First-principles data

Q: What does HSEsol give for Ni3HgSbO8 [R-3m]?
A: The calculated energy gap is 1.4 eV.

Q: What does r2SCAN meta-GGA give for BaSiP2O8 (201) [C2/m]?
A: The specific surface energy is 0.8 J/m^2.

Task: estimate the r2SCAN meta-GGA result for WGe2 [I4/mmm] (no spin).
Answer: mass per unit volume 12.10 g/cm^3, cohesive energy per atom 5.12 eV atom⁻¹ and density of states at the Fermi energy 0.194 per eV per atom
In the lab, WGe2 (MoSi2 type, I4/mmm) shows a density of 12.1 g/cm³ (X-ray density, Ge-rich limit of homogeneity range, X-ray powder diffraction).

Q: What does HSE06 hybrid DFT give for Bi2SnO6 [P312]?
A: The calculated minimum direct band gap is 2.34 eV.